Computed values

According to PBE+D3(BJ), triclinic Hf2ZrTiCl16 (P1, no. 1) has a mean nearest-neighbour (NN) distance of titanium for a coordination number of 6 of 2.383 Å.
According to r2SCAN, monoclinic HfTaTi2O8 (C2/m, no. 12) has a mean nearest-neighbour (NN) distance of titanium for a coordination number of 6 of 2.010 Å.